First-principles data

* monoclinic MgHgZn$_6$S$_4$Te$_4$ [Pm]: HSE06 (remark: doubtful: it includes the strain energy of another functional's geometry) enthalpy of mixing ΔH$_{mix}$ from the R3m end members MgZn$_3$S$_2$Te$_2$ and HgZn$_3$S$_2$Te$_2$ -1.708 meV atom⁻¹